Sc2Zr3Zn2 (R3m), Mg substituting for Zn (next to 4 Sc, 3 Zn and 4 Zr), 1 in 8
functional: r²SCAN+D3(BJ)-ATM
substitutional energy: 0.77 eV